Calculated properties

- CsCl-type RuAl: LDA near-Fermi-level density of states (DOS, window half-width ≈ 0.2 eV) 0.768 states/eV per atom, avg. Fermi velocity v_F 5.724 10⁵ m/s